Crystal & Space group & Case & Theory & Remark & Result \\
\hline
IGZO & #160 & Li_i, ordered model, q = +1, n_def = 1×10²⁰ cm⁻³, without phonon-carrier scattering & r²SCAN + T-matrix and Boltzmann transport & this method missed its lab check on dopants that give free carriers; the defect's scattering is probably a little low; the real, disordered material conducts heat much less well & κL ∥ c at room temperature 15.9 W/mK \\
4H-carborundum & #186 & Nb_Si, 4H, site Si_k, q = -1, 2S = 2, n_def = 1 × 10²⁰ cm⁻³, no phonon-carrier scattering, directional avg. & PBEsol (partly with r²SCAN force constants) + T-matrix and Boltzmann transport & the same calculation in r2SCAN missed its lab check on dopants that give free carriers; the defect's scattering is probably a little low; leaves out scattering by the defect's spin or reorientation; rough, as its electronic state depends on the k-points; sensitive to a small gap between the defect's levels & LTC at room temperature with the defect modelled solely by changes in interatomic force constants 226 W/mK \\